Computed values

We ran LDA on r2SCAN+rVV10 geometries on a (0001) slab in vacuum with 4 cation layers cleaved from bulk wurtzite GaN (space group P6_3mc) (2×2 surface unit cell, area 35 Å², 3 F⁻ added to the positively charged face and an equal number of H⁺ to the negatively charged face) (remark: not checked against measurements; rough, as the bare film leaves this phase) and found that its energy change from the bare film (per pair of charges put on the faces, taking up HF, negative if favorable) is -3.274 eV.
When the elementary step CH4* → CH3* + H* at the Co/Si-terminated (100) surface of CoSi is calculated with RPBE//rev-vdW-DF2 (remark: the reactant is unbound in this method, so this means little), the activation barrier from the adsorbed reactant is 0.81 eV.
We ran r2SCAN on a Co substitutional on Ga in GaInO4Zn [P2/m, #10] (cation-ordered cell, minimum-energy defect configuration for every charge state) (remark: not checked against measurements) and found that its transition level above valence band (0/-1) is 1.55 eV, its pressure coefficient of the transition level's height above the valence band (0/-1) is 6 meV/GPa and its pressure coefficient of the transition level's depth below the conduction band (0/-1) is 13 meV/GPa.
We ran DLPNO-CCSD(T)/CBS//B3LYP-D4 plus ωB97M-V/SMD solvation with no outer waters and a literature proton hydration energy on the loss of H⁺ from [WO2(C2O4)(OH)(H2O)]⁻ to give [WO2(C2O4)(OH)2]²⁻ in aqueous solution (ligand, in any protonation state: oxalate) (remark: the same calculation in ωB97M-V/SMD missed its lab check; the method's mean absolute error on like measurements is 4.4 log units) and found that its pKa at 25 °C is 6.3.
When the reaction SiH3(nBu) → SiH2(nBu)* + H* (SiH3(nBu) = butylsilane) on bare Cu(111) (0.88 nm² cell) is calculated with r2SCAN+rVV10 (remark: not checked against measurements), the reaction energy (from the separated reactants to the adsorbed products, with the surface annealed) is -1.54 eV.
We ran r2SCAN on Hf2Al3 [Fdd2] (r2SCAN structure, axes c < a < b) and found that its product ρλ of resistivity and mean free path (constant mean free path, along a) is 20.5 ×10⁻¹⁶ Ω m², its product ρλ of resistivity and mean free path (constant mean free path, along b) is 25.5 ×10⁻¹⁶ Ω m², its product ρλ of resistivity and mean free path (constant mean free path, along c) is 13.7 ×10⁻¹⁶ Ω m² and its product ρλ of resistivity and mean free path (constant mean free path, from the conductivity's mean over directions) is 18.6 ×10⁻¹⁶ Ω m².
We ran r2SCAN on a free-standing (001) nanofilm (thickness 0.78 nm) of MoSi2 [I4/mmm, #139] (6 atomic planes, both sides ending in Si 1.29 Å above the adjacent Mo plane as cut, ordered H overlayer adsorbed on the upper side at 9.7 atoms nm⁻², current in the [010] direction at 300 K) (remark: not checked against measurements; for the clean film: very sensitive to the Fermi level) and found that its ratio to the clean film's ballistic conductance (along the same crystal direction) is 1.82.
When HBr(ads) on clean W(110) (associative (non-dissociative) adsorption at 0.88 nm⁻²) is calculated with r2SCAN+rVV10 (remark: at best metastable, as a reacted form is lower in r2SCAN+rVV10), the net Bader charge on the adsorbate is -0.06 e and the work function change on adsorption is -0.57 eV.